Task: estimate the PBE result for the (100) surface of ZrTiSi2 (Pmn21) (7.5 Å film).
Answer: WF 3.72 eV

Q: What does r2SCAN give for Sb substituting for Se in KNaSe (F-43m) (1 in 8)?
A: The a-axis lattice constant is 7.376 Å, the average distance from the dopant site to its 8 nearest neighbors is 3.319 Å and the per-atom volume change ΔV/V_0 is 3.373 %.

Task: estimate the LDA result for Al5InGa2N8 (aluminum indium gallium nitride) (Cm).
Answer: average electron effective mass 0.26 mₑ

Q: What does HSEsol give for Al3NPAs(11-20) (P3m1) (5.5 Å film)?
A: The ionization potential (IP) is 5.75 eV.

Task: estimate the PBEsol result for a neutral antimony antisite on the arsenic site (Sb_As) in InGaAsSb (Pmm2) (32-atom cell).
Answer: mean outward displacement of first-shell atoms from the defect site 0.141 Å and greatest distance moved by any host atom 0.144 Å

Task: estimate the PET-OMAD-S (machine-learned potential) result for monoclinic gallium(III) sulfide (Cc).
Answer: enthalpy of formation -0.69 eV per atom
Experiment gives Ga2S3 (Cc) a formation enthalpy of -122.8 kcal/mol (298 K).

Task: estimate the r²SCAN+D3(BJ) result for sulfur at the selenium position (S_Se) in SiSe2 (silicon diselenide) (C2/c) (1 in 24).
Answer: a-axis lattice constant 11.30 Å, lattice constant b 5.920 Å, lattice parameter c 5.824 Å, average distance from the dopant site to its 2 nearest neighbors 2.140 Å and per-atom volume change ΔV/V_0 -0.519 %

Q: What does PBEsol give for B2 GaCo(110) (4.1 Å film)?
A: The theoretical bandgap energy is 0.00 eV.